r2SCAN+rVV10 run on LiNaTe [#62] finished: principal component of the electric field gradient at the sodium site = 0.28 ×10²¹ V/m², EFG asymmetry parameter η at the Na site = 0.13, absolute value of eQV_zz/h at the sodium nucleus = 0.714 MHz, frequency of the uppermost Na NQR line = 0.358 MHz, principal component of the electric field gradient at the lithium site = 0.012 ×10²¹ V/m², EFG asymmetry parameter η at the Li site = 0.48
r2SCAN run on Au2K6Rb2O [#162] finished: number of electrons in occupied 4p states per Rb atom = 6.0, centre of gravity of the occupied Rb 4p states with respect to the Fermi energy = -13.70 eV, number of electrons in occupied 3p states per K atom = 5.9, centre of gravity of the occupied K 3p states with respect to the Fermi energy = -15.69 eV, number of electrons in occupied 5d states per Au atom = 9.9, centre of gravity of the occupied Au 5d states with respect to the Fermi energy = -4.10 eV
r2SCAN+rVV10 run on C14H10O2 [P-1] finished: calculated minimum direct energy gap = 2.64 eV
r2SCAN+U+rVV10 run on FeAgCsCl6 [#5] finished: E_hull = 79 meV atom⁻¹, ρ = 3.03 g/cm^3
r2SCAN run on Sn3In12Mg [#123] finished: mean Bader charge on magnesium atoms = 1.39 e, mean Bader charge on indium atoms = -0.08 e, mean Bader charge on tin atoms = -0.14 e
r2SCAN run on AlWNb6 [#38] finished: Drude plasma frequency = 4.02 eV, √⟨v_F²⟩ = 3.80 ×10⁵ m/s, ρ·λ = 12.8 ×10⁻¹⁶ Ω m², min. plasma freq. = 3.25 eV, maximum Drude plasma frequency = 4.94 eV, ρ0λ along the best axis = 8.81 ×10⁻¹⁶ Ω m²
r2SCAN+rVV10 run on RhNi2Cs2S4 [#69] finished: enthalpy of formation = -0.86 eV/atom
r2SCAN run on V9ZrHf2 [#166] finished: total spin magnetization with SOC = 0.21 μB per formula unit